crystal	symmetry	case	theory	remark	surface energy σ [J/m^2]
FeB-type HfSi(100) surface	-	6.8 Å thin film	DFT-LDA	doubtful: it includes the strain energy of another functional's geometry	2.82
monoclinic AlGa₂P₂As(010) surface	No. 8	5.9 Å thin film	SevenNet-0 (machine-learned potential)	-	0.71
tetragonal SnSrP(100) surface	No. 129	4.3 Å thin film	DFT (PBEsol)	-	0.73
rhombohedral ordered Hf₀.₅Zr₀.₅NiSn(112̄0) surface	No. 160	4.3 Å thin film	PET-OMat-S+D3(BJ) (machine-learned potential)	-	2.08
AuCuSn2	Imm2	(010) surface, 15.8 Å film	DFT (PBEsol)	-	1.18
Sc2V	P-6m2	(11-20) surface, 7.0 Å film	PET-OMat-S (machine-learned potential)	-	1.26
tetragonal Al₃NAs₂(100) surface	No. 119	9.4 Å thin film	DFT (PBE)	-	0.55
rhombohedral ordered Cd₀.₅Zn₀.₅Se₀.₅Te₀.₅(112̄0) surface	No. 160	10.9 Å thin film	Stillinger-Weber (force field)	-	0.75